Calculated properties

InAlAsBi in R3m, #160 by DFT (LDA) (remark: doubtful) => polycrystalline shear modulus in the Voigt-Reuss-Hill approximation 25.22 GPa, E_VRH 65.21 GPa, C11 90.09 GPa, C12 39.16 GPa, C13 28.33 GPa, C33 100.5 GPa
LaLuTa2O8 in C2 by MACE-MPA-0+D3(BJ) (machine-learned potential) => polycrystalline shear modulus in the Voigt-Reuss-Hill approximation 66.77 GPa, E_VRH 175.0 GPa, Poisson's ratio (Voigt–Reuss–Hill average) 0.310, polycrystalline longitudinal elastic wave velocity vl 5.273 km/s, polycrystalline shear wave velocity 2.765 km/s, θD^el 394.3 K
B2 ScAl in Pm-3m by MACE-MPA-0 (machine-learned potential) => polycrystalline shear modulus in the Voigt-Reuss-Hill approximation 54.36 GPa, E_VRH 134.4 GPa, C11 122.4 GPa, C12 66.50 GPa, C44 84.65 GPa, Poisson's ratio (Voigt–Reuss–Hill average) 0.237
ScYN2 in P4/mmm, #123 by PET-MAD-S 1.6 (machine-learned potential) => polycrystalline shear modulus in the Voigt-Reuss-Hill approximation 135.8 GPa, E_VRH 318.2 GPa, C11 338.7 GPa, C12 74.99 GPa, C13 70.04 GPa, C33 346.9 GPa
Ta2Nb5C7 in C2/m, #12 by MACE-MPA-0 (machine-learned potential) => polycrystalline shear modulus in the Voigt-Reuss-Hill approximation 189.1 GPa, E_VRH 480.1 GPa
WZrS3Se in P3m1, #156 by GFN1-xTB (tight binding) (remark: doubtful: it relaxed to a cell whose proportions differ from the given one's by over 8%) => polycrystalline shear modulus in the Voigt-Reuss-Hill approximation 22.87 GPa, E_VRH 60.30 GPa, C11 140.0 GPa, C12 53.15 GPa, C13 17.39 GPa
ordered InSb0.75P0.25 in P-43m, #215 by PET-OMat-S (machine-learned potential) => polycrystalline shear modulus in the Voigt-Reuss-Hill approximation 20.50 GPa, E_VRH 52.82 GPa, C11 59.49 GPa, C12 32.68 GPa, C44 27.25 GPa
SnSi11 in Cm, #8 by GFN1-xTB (tight binding) => polycrystalline shear modulus in the Voigt-Reuss-Hill approximation 28.22 GPa, E_VRH 74.48 GPa, Poisson's ratio (Voigt–Reuss–Hill average) 0.320, empirical Vickers hardness estimate 4.262 GPa, polycrystalline longitudinal elastic wave velocity vl 6.667 km/s